{"formula": "clean (100)-oriented TiN surface", "case": "reaction Ru(tmm)(CO)3 → Ru(tmm)(CO)2* + CO* (Ru(tmm)(CO)3 = tricarbonyl(trimethylenemethane)ruthenium) at a full inhibitor layer of acetylacetone (enol) (bound by Hacac → C5H7O2* + ½ H2; 3.4 per nm²), 1.78 nm² of surface per supercell", "xc": "rev-vdW-DF2//r2SCAN+rVV10", "remark": "not checked against measurements; from a constrained structure, not a true saddle", "TS energy relative to separated reactants [eV]": 3.18, "change in transition-state energy due to the inhibitor (inhibited − uninhibited, most favorable site on each) [eV]": 3.48}
{"formula": "SiCl2I2 adsorbed on Ni-terminated δ-Ni2Si(100) (axes b < a < c)", "xc": "rev-vdW-DF2", "remark": "this method missed its lab check on binding energies; some starts fell apart, so it may be short-lived", "adsorption free energy in the harmonic approximation at 200 °C and 10 Pa [eV]": -0.32, "adsorption free energy in the harmonic approximation at 300 °C and 10 Pa [eV]": -0.05, "adsorption free energy in the harmonic approximation at 400 °C and 10 Pa [eV]": 0.22}